First-principles data

* B4K6Nb3O24Ta3 [No. 6]: r²SCAN mean atomic volume 13.2 Å³/atom
* KNa2PO4 [P-421c]: HSE computed bandgap energy 5.89 eV
* Lu2O5Ti [No. 63]: r²SCAN (remark: without LO-TO splitting) highest Γ-point phonon frequency 756 cm^-1
* CsO6Te2 [No. 166]: r²SCAN density 5.69 g/cc, decomposition energy (negative if stable) -99 meV atom⁻¹, cohesive energy 3.77 eV per atom